Simulation summary

Formula & Space group & Theory & Result \\
\hline
Sr2NiZn6 & P-3m1 & DFT-r2SCAN & Sr 4d projected DOS at the Fermi level (states/eV per Sr atom) 0.70; Ni 3d projected DOS at the Fermi level (states/eV per Ni atom) 0.49; Zn 3d projected DOS at the Fermi level (states/eV per Zn atom) 0.007 \\
Cu5Ag & Cmmm & DFT-r2SCAN & Cu 3d projected DOS at the Fermi level (states/eV per Cu atom) 0.099; Ag 4d projected DOS at the Fermi level (states/eV per Ag atom) 0.059 \\
BiGe2Te4 & Cmcm & r2SCAN+rVV10 & Bi 6s projected DOS at the Fermi level (states/eV per Bi atom) 0.021; Bi 6p projected DOS at the Fermi level (states/eV per Bi atom) 0.27; Ge 4s projected DOS at the Fermi level (states/eV per Ge atom) 0.30; Ge 4p projected DOS at the Fermi level (states/eV per Ge atom) 0.13; Te 5s projected DOS at the Fermi level (states/eV per Te atom) 0.015; Te 5p projected DOS at the Fermi level (states/eV per Te atom) 0.66 \\
BaSr2Ag2Sn2 & R-3m & DFT-r2SCAN & Ba 5d projected DOS at the Fermi level (states/eV per Ba atom) 0.12; Sr 4d projected DOS at the Fermi level (states/eV per Sr atom) 0.17; Ag 4d projected DOS at the Fermi level (states/eV per Ag atom) 0.012; Sn 5s projected DOS at the Fermi level (states/eV per Sn atom) 0.004; Sn 5p projected DOS at the Fermi level (states/eV per Sn atom) 0.091 \\
Ni5RhCu2 & Immm & DFT-r2SCAN & Ni 3d projected DOS at the Fermi level (states/eV per Ni atom) 1.04; Rh 4d projected DOS at the Fermi level (states/eV per Rh atom) 1.09; Cu 3d projected DOS at the Fermi level (states/eV per Cu atom) 0.30 \\
Sc3Pd12Bi & P4/mmm & DFT-r2SCAN & Sc 3d projected DOS at the Fermi level (states/eV per Sc atom) 0.28; Pd 4d projected DOS at the Fermi level (states/eV per Pd atom) 0.28; Bi 6s projected DOS at the Fermi level (states/eV per Bi atom) 0.018; Bi 6p projected DOS at the Fermi level (states/eV per Bi atom) 0.38 \\
La3RhAl3Ge2 & P-62m & DFT-r2SCAN & La 5d projected DOS at the Fermi level (states/eV per La atom) 0.51; La 4f projected DOS at the Fermi level (states/eV per La atom) 0.045; Rh 4d projected DOS at the Fermi level (states/eV per Rh atom) 0.24; Al 3p projected DOS at the Fermi level (states/eV per Al atom) 0.17; Ge 4s projected DOS at the Fermi level (states/eV per Ge atom) 0.007; Ge 4p projected DOS at the Fermi level (states/eV per Ge atom) 0.077 \\
MgTaRuRh & F-43m & DFT-r2SCAN & Ta 5d projected DOS at the Fermi level (states/eV per Ta atom) 0.056; Ru 4d projected DOS at the Fermi level (states/eV per Ru atom) 0.099; Rh 4d projected DOS at the Fermi level (states/eV per Rh atom) 0.094 \\